Calculated properties

pristine ruthenium (0001) substrate, C atom (bonded to 3 H and C; one of 3 alike) of intact adsorbed NEt3, coverage 0.99 per nm² / r2SCAN on r2SCAN+rVV10 geometries / C Bader charge (ground state): 0.00 e / highest minus lowest initial-state C 1s core-level shift (CLS) among like atoms: 0.17 eV